Within DFT-PBEsol, substitutional manganese on the titanium site (Mn_{Ti}) (site 2 of 3) in Ru6Ti5Zn (space group #12) (sublattice concentration 1/10) is found to have a near-Fermi-level density of states (DOS, window half-width ≈ 0.4 eV) of 0.517 states/eV per atom, a spin polarization near the Fermi level of 5.35 %, a total magnetization of the cell of 2.231 μ_B and a largest on-site spin moment of 2.563 μ_B.
Within DFT-HSE06, NiSi11Zr12 (space group #44) is found to have a near-Fermi-level density of states (DOS, window half-width ≈ 0.4 eV) of 0.352 states/eV per atom.
HfNi (space group #157) was studied in SCAN, where its near-Fermi-level density of states (DOS, window half-width ≈ 0.4 eV) equals 0.795 states/eV per atom.
Within rev-vdW-DF2, a neutral titanium monovacancy (V_{Ti}) in S8SnTi2W (space group #12) (simulation box of 36 atoms) is found to have a near-Fermi-level density of states (DOS, window half-width ≈ 0.4 eV) of 0.344 states/eV per atom.
Within r2SCAN+SOC, Sc3Rh (space group Pnma) is found to have a near-Fermi-level density of states (DOS, window half-width ≈ 0.4 eV) of 0.936 states/eV per atom.
Within LDA+U, substitutional europium on the barium site (Eu_{Ba}) in BaGaPtSn2 (space group #107) (sublattice concentration 1/5) is found to have a near-Fermi-level density of states (DOS, window half-width ≈ 0.4 eV) of 0.355 states/eV per atom, a spin polarization near the Fermi level of -0.13 %, a total magnetization of the cell of 7.021 μ_B and a largest on-site spin moment of 6.755 μ_B.
Within DFT-r2SCAN, Hf6FeCo2N6 (space group Fmmm) is found to have a near-Fermi-level density of states (DOS, window half-width ≈ 0.4 eV) of 0.228 states/eV per atom, a spin polarization near the Fermi level of 21.43 % and an alloy formation enthalpy from the I4/mmm parent compounds Hf2CoN2 and Hf2FeN2 of 3.290 meV per atom.
Within HISS, the neutral tin self-interstitial (Sn_{i}) in Ga3Pt4SnSr2 (space group #115) (simulation box of 30 atoms) (remark: doubtful: a label or description may not fit the structure that was computed) is found to have a near-Fermi-level density of states (DOS, window half-width ≈ 0.4 eV) of 0.337 states/eV per atom.
Substitutional antimony on the selenium site (Sb_{Se}) in Bi3S3Se (space group #11) (sublattice concentration 1/4) was studied in OFR2, where its near-Fermi-level density of states (DOS, window half-width ≈ 0.4 eV) equals 0.300 states/eV per atom.
Within TM, AgCuEuGe2 (space group #22) is found to have a near-Fermi-level density of states (DOS, window half-width ≈ 0.4 eV) of 1.598 states/eV per atom, a spin polarization near the Fermi level of 81.77 % and a largest on-site spin moment of 6.367 μ_B.
Within optB88-vdW, Ge substituting for P in BaGaP2O8 (space group C2/m) (1 in 6) is found to have a near-Fermi-level density of states (DOS, window half-width ≈ 0.4 eV) of 0.751 states/eV per atom.
A neutral boron interstitial (B_{i}) in Ca2Ge4Ir3Pd (space group #115) (simulation box of 30 atoms) was studied in DFT-HSE06, where its near-Fermi-level density of states (DOS, window half-width ≈ 0.4 eV) equals 0.379 states/eV per atom.
Se substituting for Te in ScPd5Te (space group P4/mmm) (1 in 4) was studied in HSEsol, where its near-Fermi-level density of states (DOS, window half-width ≈ 0.4 eV) equals 0.254 states/eV per atom.
Within optPBE-vdW, substitutional silicon on the carbon site (Si_{C}) in CZn (space group #164) (sublattice concentration 1/18) is found to have a near-Fermi-level density of states (DOS, window half-width ≈ 0.4 eV) of 0.165 states/eV per atom.
AgAu2 (space group #139) was studied in DFT-PBEsol (remark: doubtful), where its near-Fermi-level density of states (DOS, window half-width ≈ 0.4 eV) equals 0.273 states/eV per atom.
Within rSCAN, NbNi2 (space group #139) is found to have a near-Fermi-level density of states (DOS, window half-width ≈ 0.4 eV) of 0.561 states/eV per atom.
Al3MgZr12 (space group #123) was studied in DFT-r2SCAN, where its near-Fermi-level density of states (DOS, window half-width ≈ 0.4 eV) equals 0.842 states/eV per atom.
Substitutional boron on the carbon site (B_{C}) (next to 3 Ta and 3 W) in C4Mo2TaW (space group #156) (sublattice concentration 1/16) was studied in DFT-HSE06, where its near-Fermi-level density of states (DOS, window half-width ≈ 0.4 eV) equals 0.292 states/eV per atom.
Within DFT-PBEsol, neutral antisite indium on the nickel sublattice (In_{Ni}) (next to 8 Ni and 4 V) in InNi6V (space group #123) (simulation box of 32 atoms) is found to have a near-Fermi-level density of states (DOS, window half-width ≈ 0.4 eV) of 0.798 states/eV per atom.
Within BEEF-vdW, substitutional indium on the germanium site (In_{Ge}) in Ge3Ti5 (space group #162) (sublattice concentration 1/18) is found to have a near-Fermi-level density of states (DOS, window half-width ≈ 0.4 eV) of 0.804 states/eV per atom.
Within TASK, Mo3STe7Ti (space group #6) is found to have a near-Fermi-level density of states (DOS, window half-width ≈ 0.4 eV) of 0.437 states/eV per atom.
Within DFT-PBEsol, AuInPtY (space group #216) is found to have a near-Fermi-level density of states (DOS, window half-width ≈ 0.4 eV) of 0.457 states/eV per atom.
Within MS0, neutral antisite hafnium on the manganese sublattice (Hf_{Mn}) in Hf4Mn (space group #87) (simulation box of 25 atoms) is found to have a near-Fermi-level density of states (DOS, window half-width ≈ 0.4 eV) of 0.966 states/eV per atom.
A neutral lanthanum monovacancy (V_{La}) (site 1 of 3) in In6La5Y (space group #12) (simulation box of 24 atoms) was studied in HSE12s, where its near-Fermi-level density of states (DOS, window half-width ≈ 0.4 eV) equals 0.632 states/eV per atom.
A neutral La interstitial in La6CN2O3 (space group C2/m) (36-atom cell) was studied in HSE12s, where its near-Fermi-level density of states (DOS, window half-width ≈ 0.4 eV) equals 0.260 states/eV per atom.
A neutral gallium monovacancy (V_{Ga}) (site 1 of 3) in Ga3Y4Zn (space group #25) (simulation box of 32 atoms) was studied in DFT-PBEsol, where its near-Fermi-level density of states (DOS, window half-width ≈ 0.4 eV) equals 1.028 states/eV per atom.
Within DFT (LDA), W2Ir3Co3 (space group Amm2) is found to have a near-Fermi-level density of states (DOS, window half-width ≈ 0.4 eV) of 0.802 states/eV per atom, a spin polarization near the Fermi level of -0.14 % and a largest on-site spin moment of 0.317 μ_B.
AlCTi3 (space group #221) was studied in DFT-r2SCAN, where its near-Fermi-level density of states (DOS, window half-width ≈ 0.4 eV) equals 0.637 states/eV per atom.
A neutral silicon monovacancy (V_{Si}) (4-fold site) in Ca2Ir4Si3Ta (space group #115) (simulation box of 30 atoms) was studied in vdW-DF-cx, where its near-Fermi-level density of states (DOS, window half-width ≈ 0.4 eV) equals 0.450 states/eV per atom.
ordered PtS0.25SeTe0.75 (space group #6) was studied in DFT (LDA), where its near-Fermi-level density of states (DOS, window half-width ≈ 0.4 eV) equals 0.340 states/eV per atom.
Within DFT-PBEsol, Ta substituting for Mo in beta-MoGe2 (space group I4/mmm) (1 in 9) is found to have a near-Fermi-level density of states (DOS, window half-width ≈ 0.4 eV) of 0.289 states/eV per atom.
Nb substituting for Ta in ZrTaS2Te2 (space group P3m1) (1 in 4) was studied in r2SCAN+rVV10, where its near-Fermi-level density of states (DOS, window half-width ≈ 0.4 eV) equals 0.463 states/eV per atom.